DFT results

Task: estimate the r2SCAN result for ilmenite-type CaPbO3 (R-3).
Answer: net magnetic moment 0.00 μB per atom

Task: estimate the r2SCAN result for Rh2HfGa (I4/mmm, tetragonal).
Answer: net magnetic moment 0.00 μB per atom

Task: estimate the r2SCAN result for CsCuZnTe2 (I-4m2, tetragonal).
Answer: net magnetic moment 0.00 μB per atom

Q: What does HSE06 give for Na2TeO4 (Pbam, orthorhombic)?
A: The net magnetic moment is 0.00 μB per atom.

Task: estimate the r²SCAN+U result for Nd3Cu2Ti(PO4)(SO4)3(TeO3)4 (P1, triclinic) (remark: 4f moments left out).
Answer: net magnetic moment 0.00 μB per atom

Task: estimate the r2SCAN result for beta-NbO(PO4) (Pnma, orthorhombic).
Answer: net magnetic moment 0.00 μB per atom

Task: estimate the r2SCAN result for Ir2B3 (P6_3/mmc, hexagonal).
Answer: net magnetic moment 0.00 μB per atom

Q: What does r2SCAN give for CsPt5SnTe2 (Cmmm, orthorhombic)?
A: The net magnetic moment is 0.00 μB per atom.